We ran r2SCAN+D3(BJ) on Nb1 S1 Se7 W3 in Pm and found that its mean interatomic distance between selenium and its 3 nearest neighbouring atoms is 2.570 Å and its mean interatomic distance between sulfur and its 3 nearest neighbouring atoms is 2.506 Å.
We ran DFT-LDA on ordered In4Se1.25S1.75 in Pm and found that its mean interatomic distance between selenium and its 3 nearest neighbouring atoms is 2.701 Å and its mean interatomic distance between sulfur and its 3 nearest neighbouring atoms is 2.588 Å.